With HSE06 ΔSCF on r²SCAN+rVV10 geometries, we obtain for a surface Zn atom (bonded to 3 O, and to N of the adsorbate; level with the adsorbate-free surface's top heavy atom; one of 2 alike) beside the adsorbed product of the step ZrCp(NMe2)3 → Zr(C5H5)(NMe2)2* + NMe2* on bare wurtzite ZnO(10-10) (coverage 0.75 per nm²) (remark: its lab check passed, but had no case like this; its calibration, in a metal, may not carry over; the product may have lower forms) a BE(Zn 2p3/2) relative to E_vac of the surface prior to adsorption (single-line experimental calibration) of 1026.80 eV.